Computed values

optB88-vdW//rev-vdW-DF2 run on reaction Rh(acac)(cod)* → Rh(acac)* + cod* on Rh(211) precovered with 4.5 Si per nm², 1.78 nm² cell, acac: acetylacetonate, cod: 1,5-cyclooctadiene (remark: the same calculation in rev-vdW-DF2 missed its lab check on clean surfaces' barriers; the clean surface was searched harder than the layer; DFT didn't follow the whole path; it binds differently on the clean surface) finished: ΔE_a,app (covered − clean), with gas-phase reference states = 0.82 eV
optB88-vdW//rev-vdW-DF2 run on reaction HCOOH* → HCO* + OH* on Ru(10-15) precovered with 1.2 dmbd per nm², 1.69 nm² cell, dmbd: 2,3-dimethylbutadiene (remark: the same calculation in rev-vdW-DF2 missed its lab check on clean surfaces' barriers; the clean surface's cell may differ in width) finished: ΔE_a,app (covered − clean), with gas-phase reference states = -0.08 eV
RPBE//rev-vdW-DF2 run on CH3CH(CH3)OH(ads) → CH3CH(CH3)O(ads) + H(ads) on Mo(110) at a Br precoverage of 5.3 nm⁻², supercell area of 1.12 nm² finished: ΔE_a,app (covered − clean), with gas-phase reference states = 0.57 eV
rev-vdW-DF2 run on the reaction CH3CH2I* → C2H5* + I* on Ir(111) precovered with 1.9 (MeCp) per nm², 1.61 nm² cell (remark: this method missed its lab check on clean surfaces' barriers; the clean surface's cell may differ in width; further bonds break past the saddle) finished: ΔE_a,app (covered − clean), with gas-phase reference states = 0.41 eV